DFT results

the study of doping limits (r²SCAN, against HSE06's band edges) predicts that Zn4TeSe2S (space group I-42m) has an n-type dopability limit below the conduction-band minimum (CBM) of -0.01 eV and a p-type pinning energy relative to the VBM of -0.33 eV. the study of doping limits (r²SCAN, against HSE06's band edges) gives rhombohedral Al4C3 an n-type dopability limit below the conduction-band minimum (CBM) of -0.16 eV, a p-type pinning energy relative to the VBM of 0.10 eV and a larger of the n-type and p-type doping limits of 0.10 eV.